DFT results

(001) Au₅Ag₆Ga surface (Immm, orthorhombic), 17.9 Å slab
functional: HISS
DOS within ~0.2 eV of EF: 0.213 states/eV per atom

(010) Pd₆Cu₅Ge surface (Cmmm, orthorhombic), 6.3 Å slab
functional: DFT-PBEsol
remark: doubtful
DOS within ~0.2 eV of EF: 0.397 states/eV per atom